Compound, Space group, Functional, Bulk modulus [GPa]
CsRbMgI4, #107, r2SCAN meta-GGA, 13
In4SiCS2, #121, HSE06 hybrid DFT, 69